compound  system  functional  remark  result
the intermediate in the aqueous oxidation of the Si-Si bond of SiH2(OH)-SiH2BH3⁻ (a cluster model of boron-doped silicon) by H2O2  3 further explicit waters, etchant at 1 mol/L, multistep oxidation; at this point: adduct  B3LYP-D4/C-PCM  -  length of the Si–Si bond to the leaving group 2.367 Å
the reactant complex of the gas-phase oxidative addition Mo(CO)5 + CH3CH2I → Mo(C2H5)I(CO)5  singlet  PBE0-D3(BJ)//ωB97X-D3(BJ)  not checked against measurements  ΔH(298 K) relative to separated reactants -99.2 kJ/mol
r-TiO2 (rutile phase)  (101) film at -0.5% biaxial strain, space group P21/c, the ideal rutile cell's axes  LDA  the same calculation in r2SCAN+rVV10 missed its lab check; r2SCAN+rVV10 missed a lab check of how strain shifts anatase's soft mode; undoped rutile TiO2 comes out much too soft  soft TO mode frequency for E ∥ a 130 cm⁻¹; b-axis soft-mode frequency 138 cm⁻¹; soft-mode frequency along the c axis 130 cm⁻¹; fraction of the a-axis ionic permittivity due to the soft mode 0.48; soft-mode fraction of the ionic dielectric constant along b 0.95; c-axis soft-mode contribution normalized to the c-axis ionic dielectric constant 0.60
SiCl4 on clean monoclinic HfO2(-111)  coverage 0.76 per nm², reacted: split into SiCl3 (on Hf and O) and Cl (on Hf), 1 Si-Cl bond opened  HSE06-D3//r²SCAN+rVV10  not checked against measurements; other products may be lower  ΔE_ads, reactive, from the gas phase (exothermic < 0) -3.13 eV